Calculated properties

Pd on Ti's site in amorphous Ru50Ti50, mean over sites | RPBE on r2SCAN geometries (remark: the same calculation in r2SCAN missed its lab check; a learned potential made the glass; only 1 site gave a value; sites were chosen for an easy hop of the host's atom) | activation energy of the vacancy hop relative to that of Ti itself (difference in barriers minus vacancy binding): -0.11 eV